Calculated properties

Task: estimate the r²SCAN+rVV10 result for the reaction MeOH → OMe* + H* (dissociative adsorption) on pristine α-quartz SiO2(0001) reconstructed to close the surface with siloxane bridges (1.44 nm² surface cell) (remark: the saddle covers only part of the step; the saddle may be that of another motion; charges from the smooth valence density).
Answer: Bader charge QB (reacting Si, TS) 3.23 e and Bader charge QB (reacting H, TS) 0.68 e

Q: What does DFT-PBEsol give for wurtzite AlN with Mg on 16.7% of the cation sites and Ti on 16.7% of the cation sites ((0001) film at -3% biaxial strain, one quasi-random Al32Mg8Ti8N48 cell) (remark: the same calculation in r2SCAN+rVV10 missed its lab check)?
A: The high-frequency dielectric constant perpendicular to the c axis is 5.39 and the electronic contribution-only relative permittivity ε∞,33, 3 ∥ c is 5.73.

Q: What does scalar-relativistic r²SCAN give for an isolated pair of neutral Hf and Re atoms (lowest electronic state found, spin-unrestricted) (remark: spin-contaminated, so the true ground state's may differ)?
A: The net number of unpaired electrons at 0.45 Å is 1, the net number of unpaired electrons at 0.5 Å is 1 and the net number of unpaired electrons at 2 Å is 1.

Task: estimate the DFT-HSE06 result for a N vacancy in beta-Si3N4 (charge -2, spin 1/2, on the N site with 3 Si at a mean 1.74 Å, about Cs symmetry, nucleus: Si with 4 N at 1.71 to 1.75 Å, 5.19 Å from the atom with the most spin, mean of 2 alike).
Answer: spin-up minus spin-down electron count in the atom's Voronoi cell 0.015 electrons, local s-channel spin population (PAW-sphere projection) 0.006 electrons, net p-electron spin within the atom's projector augmented-wave sphere 0.007 electrons and atomic d spin population ρd (PAW sphere) 0.001 electrons

Q: What does r²SCAN+rVV10 give for the reaction Zr* + 4 F* + 2 H(Me2amd)(g) → Zr vacancy + ZrF2(Me2amd)2(g) + 2 HF(g) (Me2amd = N,N'-dimethylacetamidinate) at a top Zr atom (originally bonded to 6 F) on β-ZrF4(100) (1.54 nm² cell) (remark: this method missed its lab check on which materials etch)?
A: The overall reaction energy per atom removed is 4.28 eV.

Task: estimate the LAK ΔSCF on r²SCAN geometries result for a Ti atom (bonded to 3 O at 1.78 to 2.32 Å and 2 N at 1.94 to 2.05 Å; 1.7 Å from the defect's centre; 0.8 Å outside the electrode's outer plane) at a Ti vacancy (in the electrode's outer plane) in a stack of monoclinic ZrO2(010) between TiN(001) electrodes with 5.5 more O per nm² (remark: atoms' shifts narrowly missed their lab check; one small model of the interface; includes a wider rearrangement of the stack; atoms move off their sites).
Answer: Ti 2p3/2 core-level binding energy referenced to EF and calibrated against one experimental peak 456.32 eV and Ti 2p XPS peak shift on the binding-energy scale, measured from the mean position inside the defect-free electrode 1.40 eV

Task: estimate the r²SCAN+rVV10 result for zincblende Al0.75Sc0.25N with 18.8% Hf and 6.25% charge-compensating vacancies on the cation sublattice (zero external stress, random alloy modelled by one Al24Sc12Hf9N48 SQS) (remark: not checked against measurements).
Answer: total energy difference with respect to the wurtzite phase 154.3 meV per formula unit

Q: What does ωB97M-V//ωB97X-D3(BJ) give for the gas-phase dissociative electron attachment e⁻ + SiF3(hfac) → SiF3 + hfac⁻ (hfac: hexafluoroacetylacetonato) (remark: not checked against measurements)?
A: The Eth (thermochemical, 0 K) is 0.71 eV.